First-principles data

formula; space group; case; theory; remark; result
tetragonal AgCu8; I4/mmm, No. 139; -; BEEF-vdW; -; density of electronic states g(E) within roughly 0.2 eV on either side of the Fermi level 0.300 states/eV per atom
W2SiC; Imm2; -; HISS; -; "density of electronic states g(E) within roughly 0.2 eV on either side of the Fermi level 0.173 states/eV per atom; average Fermi velocity 5.575 10⁵ m/s"
tetragonal BaYPt2; P4/mmm, No. 123; -; HSEsol+SOC; -; "density of electronic states g(E) within roughly 0.2 eV on either side of the Fermi level 0.361 states/eV per atom; average Fermi velocity 6.435 10⁵ m/s"
MgSc2Pd3; P4/mmm; +1.2% uniaxial strain along [110]; HSE06; doubtful; density of electronic states g(E) within roughly 0.2 eV on either side of the Fermi level 0.437 states/eV per atom
cubic Ba2TiTaO6; Fm-3m, No. 225; -; r2SCAN; -; density of electronic states g(E) within roughly 0.2 eV on either side of the Fermi level 0.234 states/eV per atom
BaCaAuGa; R3m; -; WC; -; density of electronic states g(E) within roughly 0.2 eV on either side of the Fermi level 0.671 states/eV per atom
trigonal IrPt2Al2; P-3m1, No. 164; at 20 GPa; LDA; -; density of electronic states g(E) within roughly 0.2 eV on either side of the Fermi level 0.216 states/eV per atom
rhombohedral In2Ga2N3Sb; R3m, No. 160; -; HSE06; -; density of electronic states g(E) within roughly 0.2 eV on either side of the Fermi level 0.185 states/eV per atom